the reaction CHCH2CCCHCHC* → CHCHCCCHCHC* + H* on Ir(211) by rev-vdW-DF2 (remark: not checked against measurements) → reaction energy relative to isolated adsorbed species, without coadsorbate interactions -0.32 eV
H-covered Si(111), reaction H* + H* → H2(g) (recombinative desorption) at two neighbouring top atoms (Ge-H and Ge-H), 1.15 nm² cell by r2SCAN+rVV10 → d(H–H) at the TS (bond formed) 0.82 Å, TS bond length of the shorter of the two Ge–H bonds that are cleaved 2.19 Å, TS bond length of the longer of the two Ge–H bonds that are cleaved 2.20 Å, lower bound on the imaginary frequency of the transition state 415 cm⁻¹
InGaZnO4 (P2/m), Si_Ga-v_In, Ga and Zn ordered in rows, charge -2, on the In site with 6 O at 2.15 to 2.21 Å, atom: Si with 4 O at 1.62 to 1.68 Å, part of the defect by r2SCAN ΔSCF (remark: such values missed their lab check; the frozen core may make Si's shifts 10 to 20% too large) → Si 2p core-level shift with respect to Si_Ga in the +1 charge state -1.03 eV, Si 2p BE shift due to initial-state effects, relative to the Si-on-Ga defect at q = +1 -1.04 eV, final-state contribution to the Si 2p core-level shift relative to Si on the Ga site in charge state +1 0.01 eV
adatom of S on the S face on free-standing monolayer MoSSe (Janus 2H) by HSE06 → stable charge state at midgap Fermi level 0.00 e, one and only stable charge state 0.00 e
gaseous Al(OAc)3, name: tris(acetato)aluminium by ωB97M-V//ωB97X-D3(BJ) → energy change of the cation on relaxation from the neutral geometry (with rearrangement) -1.43 eV
amorphous In-Ga-Zn oxide (In:Ga:Zn = 5:1:6), O atom (bonded to 2 In and 1 Zn; to 2 In and 2 Zn without the defect; 2.73 Å from the defect) at an O vacancy holding one H (charge -1; as H on metal; the missing O was bonded to 2 In and 2 Zn; nearest metals In at 1.6 Å, In at 1.9 Å, In at 2.5 Å, Zn at 2.5 Å and Zn at 2.8 Å) by r2SCAN (remark: not checked against measurements; a learned potential made the glass; it may ionize in a larger cell; metals trap two of the electrons, and in HSE06 such forms are almost never as stable as charge +1; includes a lasting rearrangement of the glass; without the cell's charged background, about 0.2 eV higher per unit of positive charge; with the core hole its sign may differ) → initial-state contribution to the O 1s binding energy shift from the average over O atoms in the defect-free film -0.09 eV, initial-state oxygen 1s core-electron binding energy minus that of the same atom without the defect 0.04 eV
NiCl(OH) → Ni(OH) + Cl (gas phase) by CCSD(T)//ωB97X-D3(BJ) (remark: not checked against measurements; spin-contaminated) → BDE at 0 K 4.28 eV
a 4-atom Co cluster on bare WC(0001), ending in W, lowest form found, unreacted with the surface by r2SCAN+rVV10 (remark: this method missed its lab check; the reference is hcp Co, though this method puts fcc lower) → formation energy per atom relative to the bulk metal 0.37 eV